RuPtNiAl₃ (space group P4mm, tetragonal), (110) surface, slab thickness = 8.6 Å
functional: PET-OMat-S (machine-learned potential)
surface energy per unit area: 1.6 J m⁻²

Ir₂Ni (space group Immm, orthorhombic), (110) surface, slab thickness = 13.0 Å
functional: DFT-HSE06
remark: doubtful: it includes the strain energy of another functional's geometry
surface energy per unit area: 2.4 J m⁻²

LuNiAl2 (space group Cmcm), (001) surface, 13.5 Å film
functional: r2SCAN-L
remark: doubtful: it includes the strain energy of another functional's geometry
surface energy per unit area: 1.8 J m⁻²

BaSn2Te3 (space group C2/c), (100) surface, 14.0 Å film
functional: DFT (LDA)
remark: doubtful: it includes the strain energy of another functional's geometry
surface energy per unit area: 0.4 J m⁻²

Rh2ZnGe (space group Fm-3m), (110) surface, 10.6 Å film
functional: optB88-vdW
remark: doubtful: it includes the strain energy of another functional's geometry
surface energy per unit area: 1.1 J m⁻²

NpB12 (space group Fm-3m), (001) surface, 11.1 Å film
functional: CHGNet 0.3.0 (machine-learned potential)
surface energy per unit area: 2.2 J m⁻²

CaBi₂O₄ (space group C2/m, monoclinic), (010) surface, slab thickness = 8.8 Å
functional: vdW-DF-C09
surface energy per unit area: 1.1 J m⁻²

TlPbBr₃ (space group Cmcm, orthorhombic), (100) surface, slab thickness = 8.7 Å
functional: DFT-r2SCAN
surface energy per unit area: 0.2 J m⁻²

ZrPdIn₂ (space group Cmcm, orthorhombic), (001) surface, slab thickness = 13.9 Å
functional: r2SCAN+SOC
surface energy per unit area: 1.5 J m⁻²

RbHgF₂Br (space group P2₁/m, monoclinic), (110) surface, slab thickness = 15.6 Å
functional: HISS
remark: doubtful: it includes the strain energy of another functional's geometry
surface energy per unit area: 0.1 J m⁻²

ZrAl₂Si (space group I4/mmm, tetragonal), (100) surface, slab thickness = 7.7 Å
functional: DFT-HSE06
remark: doubtful: it includes the strain energy of another functional's geometry
surface energy per unit area: 1.7 J m⁻²

Ag₂H₂F₅ (space group Immm, orthorhombic), (010) surface, slab thickness = 4.8 Å
functional: DFT-PBEsol
surface energy per unit area: 0.1 J m⁻²

Ca₂AsI (space group R-3m, rhombohedral), (11-20) surface, slab thickness = 6.5 Å
functional: DFT-HSE06
surface energy per unit area: 0.7 J m⁻²

Sr2NiCu (space group R3m), (11-20) surface, 4.2 Å film
functional: DFT-HSE06
remark: doubtful: it includes the strain energy of another functional's geometry
surface energy per unit area: 0.6 J m⁻²

V₂CSn MAX phase (space group P6₃/mmc, hexagonal), (11-20) surface, slab thickness = 6.2 Å
functional: rev-vdW-DF2
remark: doubtful: it includes the strain energy of another functional's geometry
surface energy per unit area: 2.2 J m⁻²

NiAuIn₂ (space group P-3m1, trigonal), (11-20) surface, slab thickness = 8.3 Å
functional: MS0
remark: doubtful: it includes the strain energy of another functional's geometry
surface energy per unit area: 1.0 J m⁻²

NiAg2Al4 (space group I4mm), (100) surface, 7.1 Å film
functional: DFT-HSE06
remark: doubtful: it includes the strain energy of another functional's geometry
surface energy per unit area: 1.1 J m⁻²

Ba2SrAu6 (space group P6/mmm), (10-10) surface, 21.4 Å film
functional: WC
remark: doubtful: it includes the strain energy of another functional's geometry
surface energy per unit area: 0.8 J m⁻²

YGeS (space group I4/mmm, tetragonal), (100) surface, slab thickness = 5.6 Å
functional: rev-vdW-DF2
remark: doubtful: it includes the strain energy of another functional's geometry
surface energy per unit area: 1.3 J m⁻²

TaNbWMo₃ (space group P2₁/m, monoclinic), (001) surface, slab thickness = 8.5 Å
functional: HSEsol
remark: doubtful: it includes the strain energy of another functional's geometry
surface energy per unit area: 3.9 J m⁻²

SrMg₂Zn₂In₂ (space group R-3m, rhombohedral), (11-20) surface, slab thickness = 11.5 Å
functional: DFT-r2SCAN
surface energy per unit area: 0.8 J m⁻²

ZrPd₂Al₅ (space group I4/mmm, tetragonal), (100) surface, slab thickness = 8.2 Å
functional: DFT-r2SCAN
surface energy per unit area: 1.7 J m⁻²

Mg₂Pt₄Pd₂B (space group I4/mmm, tetragonal), (101) surface, slab thickness = 9.3 Å
functional: DFT-PBEsol
surface energy per unit area: 1.8 J m⁻²

PtAg (space group P-3m1, trigonal), (10-11) surface, slab thickness = 9.3 Å
functional: DFT-r2SCAN
surface energy per unit area: 1.5 J m⁻²